Calculated properties

compound; space group; system; theory; remark; result
elementary step *H2 → 2 *H on Mo(110) in the presence of 2.3 adsorbed EtCp per nm²; -; cell cross-section 1.75 nm^2; r²SCAN+rVV10//rev-vdW-DF2; "not checked against measurements; an adsorbed state may be short-lived; it may split as it lands"; ΔrE for separately adsorbed species -1.45 eV
Si(100)-(2×1) with one NH2 and one H coadsorbed on each dimer in a non-alternating arrangement along the row; -; "N atom (bonded to 2 C and Zr; accepting an H bond from N; one of 4 alike) of intact adsorbed Zr(NMe2)4, surface concentration Γ = 0.85 nm⁻²"; HSE06 ΔSCF on r²SCAN+rVV10 geometries; its lab check passed, but had no case like this; EB(N 1s) (adsorbate-free surface E_vac = 0, calibrated to one experimental line) 401.59 eV
orthorhombic disilicon dinitride oxide; No. 36; B–F complex (B_Si–F_O), spin-1/2 center with charge -1 and roughly C1 symmetry; DD-PBE0 on HSE06 geometries; this charge is never the stable one; "total boron spin population 0.02 electrons; total fluorine spin population 0.12 electrons; total nitrogen spin population 0.22 electrons; total oxygen spin population 0.04 electrons; total silicon spin population 0.60 electrons"
clean GaSb(110); -; "reaction Zn(CH3)2(g) → ZnCH3* + CH3* (dissociative adsorption; ZnCH3 goes to the Sb atom and CH3 to the Ga atom) at two bonded surface atoms (bare Ga and bare Sb), 1.58 nm² cell"; r²SCAN+rVV10; -; "d(Zn–Sb) at the TS (bond formed) 2.92 Å; d(C–Ga) at the TS (bond formed) 2.16 Å; transition-state interatomic distance of the Zn–C bond broken in the reaction 2.24 Å; lower bound on the imaginary mode frequency at the first-order saddle point 47 1/cm"
the reaction CHCCHCHO* → CCHCHO* + CH* on Pt(111); -; -; r²SCAN+rVV10//rev-vdW-DF2; "the same calculation in rev-vdW-DF2 missed its lab check; the saddle has no imaginary mode on a rigid slab"; Ea from the adsorbed reactant 1.10 eV
cubic boron nitride; No. 216; Be–C complex (Be_B–C_N), minimum-energy configuration at every charge state; r²SCAN; not checked against measurements; "relaxation volume of the defect with charge 0 4.9 Å3; biaxial strain coefficient of the formation energy, (001) plane, tensile strain positive, charge state q = 0 -188 meV/%; lowest slope of formation energy vs. tensile strain among defect orientations, uniaxial stress along [110], charge 0 -125 meV/%; dE_f/dε for uniaxial stress ∥ [110] (ε > 0 in tension, q = 0, max. over orientations) -64 meV/%"
H3O⁺-assisted HF cleavage of the Si–O bond in Si(OH)3–OPO(OH)2 (PSG cluster model) in aqueous solution; -; 3 extra explicit H2O, [preassociated etchant] = 1 M, associative mechanism; ωB97M-V/SMD//B3LYP-D4; this method missed its lab check; relative free energy at 25 °C of the adduct formed as the second intermediate, with the sum of the isolated reactants set to zero -16.1 kJ/mol
P_W defect in a free-standing 2H-WSe2 monolayer; -; -; HSE06; "the spin is unsure; such sites, shapes and spins missed their lab check"; N_↑ − N_↓ (q = +1) 2 μB
substitutional Ni (for Al) at the Al3Sc(111)‖BLG coincidence interface; -; one solute atom in 0.87 nm², cells matched 3:16 at the surfaces, in-plane twist 30°, graphene strains 1.8% and 1.8%; rev-vdW-DF2; "the same calculation in r2SCAN missed its lab check; an idealized interface, with no sites tried inside the graphene"; Rice-Wang change in work of separation per solute atom, solute on the Al3Sc fracture surface (negative if embrittling) 0.03 eV
rearranged form of bare monoclinic HfO2(001), then modified (O replaced by 2 F: 11.4 per nm²); -; recoil ejection of HfF4 from the surface, kick along the outward normal to the group HfF4 as a whole with ligands that it shared with its neighbours, which has 2 Hf-O, 1 Hf-F and 4 F-Hf bonds to the surface and whose Hf lies 1.22 Å below the highest atom, 1.06 nm² cell at 0 K, one trajectory after a recoil of 19.1 eV; r²SCAN molecular dynamics; may be off, as the trajectory didn't conserve energy well; "instantaneous restoring force experienced by the HfF4 moiety at time 14.78 fs 7.69 eV/Å; instantaneous restoring force experienced by the HfF4 moiety at time 29.65 fs 6.17 eV/Å; instantaneous restoring force experienced by the HfF4 moiety at time 47.9 fs 4.29 eV/Å; instantaneous restoring force experienced by the HfF4 moiety at time 64.85 fs 3.21 eV/Å; instantaneous restoring force experienced by the HfF4 moiety at time 85.54 fs 2.34 eV/Å; instantaneous restoring force experienced by the HfF4 moiety at time 108.88 fs 2.32 eV/Å"
α-cristobalite SiO2(101) with a single-silanol surface concentration of 4.9 × 10¹⁴ cm⁻²; -; "reaction Ge-O-H* + SiMe3(NMe2) → Ge-O-SiMe3* + HNMe2 (next cycle's ligand exchange; following O-H* + GeCl4 → O-GeCl3* + HCl and then O-GeCl3* + H2O → O-GeCl2(OH)* + HCl and then O-GeCl2(OH)* + H2O → O-GeCl(OH)2* + HCl and then O-GeCl(OH)2* + H2O → O-Ge(OH)3* + HCl; the grafted Ge is bonded to one O of the surface), slab area 1.63 nm² per cell"; HSE06-D3(BJ)//r²SCAN+rVV10; r2SCAN+rVV10 missed its lab check on barriers; "energy barrier relative to the adsorbed reactants 0.66 eV; transition-state energy relative to the separated reactants -0.32 eV; transition-state energy relative to the adsorbed products 1.03 eV"
amorphous Si3N4 with 4.3 NH2 and 4.3 NH per nm²; -; "band of the bend of NH bonded to two Si (mixed with the rock of CH3 bonded to N; antisymmetric Si-N stretch of NH bonded to two Si; one mode per cell) at the reacting site after the step N-H* + Hf(NMe2)4 → N-Hf(NMe2)3* + HNMe2, 1.2 nm² cell"; r²SCAN+rVV10; "one small patch, and a learned potential made the glass; the product may have lower forms"; relative contribution of the named vibration to the band 53 %
SnO2(110) (rutile, clean surface); -; "surface O atom (bonded to 2 Sn, and to Mo of the adsorbate; 0.2 Å above the adsorbate-free surface's top heavy atom) beside reacted MoF6 (split into F5Mo (on O and Sn) and F (on Sn)), surface concentration Γ = 0.78 nm⁻²"; r²SCAN on r²SCAN+rVV10 geometries; "other products may be lower; less sure, as electrons probably drifted into a level that the hole pulls down"; final-state Bader charge of O, including the core-hole charge -0.71 e
ZnSnO3 with an amorphous structure; -; reaction Zn-O + H2 → Zn-H + H-O of one molecule with one Zn-O bond, search over bonds of this kind, lowest result; rev-vdW-DF2 on r²SCAN+rVV10 geometries; "the same calculation in r2SCAN+rVV10 missed its lab check on reaction energies; a learned potential made the glass; the search is unsure in glasses with a metal; reducing the cations instead may be far more favourable"; reaction energy ΔE referenced to the isolated molecule and the bare glass, negative if favorable 0.38 eV
tetragonal molybdenum disilicide; No. 139; interstitial Cl (Cl_i), alternative low-energy site, Cl kicks out a host Si atom and occupies its site, coordinated by 5 Mo and 5 Si, 0.22 Å from the nearest ideal Si position, with host Si displaced off-lattice; r²SCAN; -; "ħω_min of the three Cl normal modes (frozen host) 28 meV; intermediate ħω of the three localized Cl modes in a rigid host lattice 29 meV; highest vibrational mode energy ħω of Cl (host atoms fixed) 36 meV"
θ-alumina; No. 12; Ga–Mg complex (Ga_Al–Mg_Al), charge +1, spin 1, on the Al site with 4 O at a mean 1.77 Å and the Al site with 6 O at a mean 1.93 Å, about C1 symmetry, nucleus: Ga with 4 O at 1.81 to 1.85 Å, part of the defect, 4.24 Å from the atom with the most spin; PBEsol on HSE06 geometries; -; "⁶⁹Ga quadrupole coupling constant 16.5 MHz; spin density integrated over the atom's Voronoi cell 0.000 electrons"
Si–O bond-breaking reaction of the OH⁻ anion with the silylated oxide or low-κ film model cluster SiH(CH3)2-OSiH3 in water; -; explicit solvation by 3 further H2O, 1 mol dm⁻³ etchant, by an associative mechanism; DLPNO-CCSD(T)/CBS//B3LYP-D4 plus ωB97M-V/SMD solvation; this method missed its lab check; "complexation free energy at 25 °C (reactant complex minus separated reactants) 40.4 kJ/mol; ΔG_TS1 relative to the sum of the isolated reactants (Si–O bond making, T = 25 °C) 61.3 kJ/mol; G(adduct intermediate) − G(separated reactants) at 25 °C 43.2 kJ/mol; ΔG_TS2 relative to the free reactants (Si-O breaking, T = 25 °C) 52.8 kJ/mol; Gibbs free energy of the product complex relative to the separated reactants at 25 °C 3.4 kJ/mol"
ordered Hf0.5Zr0.5O2; No. 7; Sc–W complex (Sc_Hf–W_Hf), ordered alloy, ground-state structure in each charge state; r²SCAN; "the supercell may bias an open shell's anisotropy; not checked against measurements"; "biaxial strain coefficient of the formation energy, (001) plane, tensile strain positive, charge state q = 0 69 meV/%; ∂E_form/∂ε for [100] uniaxial loading with free lateral relaxation, tensile strain positive, charge 0 21 meV/%"
the reaction RhO(Cp)* → RhO* + (Cp)* on Rh(100); -; -; harmonic transition-state theory on RPBE//rev-vdW-DF2; a bond is so stretched that an adsorbate may be little more than its pieces; "decadic logarithm of the forward rate coefficient in s⁻¹ at 200 °C 4.8; decadic logarithm of the forward rate coefficient in s⁻¹ at 300 °C 6.1; decadic logarithm of the forward rate coefficient in s⁻¹ at 400 °C 7.1"
indium zinc oxide (amorphous, 2 In per 1 Zn); -; "O atom (bonded to 2 In and 2 Zn; 3.85 Å from the defect) at an O vacancy with one H 3.8 Å away (charge -1; as H on metal; the missing O was bonded to 3 In and 1 Zn; the metals nearest to the vacant site are Zn at 1.8 Å, In at 1.8 Å, In at 2.2 Å, Zn at 2.9 Å and In at 3.2 Å)"; HSE06 on r²SCAN geometries; "such values missed their lab check; a learned potential made the glass; it may ionize in a larger cell; metals trap two of the electrons, and in HSE06 such forms are almost never as stable as charge +1"; oxygen-17 quadrupolar coupling C_Q 2.33 MHz
first transition state in the aqueous cleavage of the Ge-O bond of Ge(OH)3-OSiH3 (a cluster model of SiGe's oxide) by HF; -; "2 further explicit waters, etchant at 1 mol/L, associative path; at this point: Ge-F forms and H transfer"; ωB97M-V/SMD//B3LYP-D4; -; "bond order (Wiberg) of the Ge–O linkage to the departing fragment 0.69; partial charge on the central Ge from IAO population analysis 1.77 e; IAO partial charge of the leaving oxygen atom -0.99 e; forming-bond Ge–F Wiberg index 0.15"
V_Si near the SiO2/4H-SiC(1-100) interface; -; site coordinated to 4 C in the 4H-SiC layer, at a distance of 5.6 Å from interface 2; HSE06; "one site in one model; the defect moves or rebonds away from this site; this method missed its lab check"; "disproportionation energy U_eff for 2 D^q → D^(q+1) + D^(q−1), q = +1 0.80 eV; disproportionation energy U_eff for 2 D^q → D^(q+1) + D^(q−1), q = 0 -0.03 eV; disproportionation energy U_eff for 2 D^q → D^(q+1) + D^(q−1), q = -1 0.42 eV"
Al(C2H5)3 adsorbed on Al/Cu-terminated η2-CuAl(001) (axes b < c < a); -; -; rev-vdW-DF2; some starts fell apart, so it may be short-lived; "nearest-neighbour Al_ads–Cu_surf distance 2.38 Å; nearest-neighbor distance from adsorbate Al to surface Al 2.76 Å; nearest-neighbour C_ads–Al_surf distance 2.14 Å; maximum Al-C bond length within the adsorbate 2.35 Å; longest intra-adsorbate C-C bond length 1.54 Å"
attack by H2O2, with retention of its O–O bond, that ruptures the Sn–O bond of a Sn(OH)-OSnOH cluster representing SnO in aqueous medium; -; with 3 extra explicit water molecules and 1 M etchant, route where the new group first attaches to the metal; ωB97M-V/SMD//B3LYP-D4; "this method missed its lab check; includes the metal's uptake of water; the metal may hold too few waters; forms with a further bridge, which can be much lower, were left out"; "complexation free energy at 25 °C (reactant complex minus separated reactants) -77.4 kJ/mol; Gibbs energy of the first transition state relative to the separated reactants (Sn-O forms, Sn-O breaks and H transfer, 25 °C) -59.4 kJ/mol; ΔG of the first intermediate (bond unbroken, new non-aqua ligand on the metal) vs. separated reactants at 25 °C -78.4 kJ/mol; Gibbs free energy change at 25 °C from the separated reactants to the second intermediate, with the bond intact and a new non-water ligand on the metal center -67.7 kJ/mol; Gibbs energy ΔG at 25 °C of transition state 3 (tin–oxygen bond cleavage accompanied by hydrogen transfer) referenced to infinitely separated reactants -40.3 kJ/mol; Gibbs free energy of the product complex relative to the separated reactants at 25 °C -69.5 kJ/mol"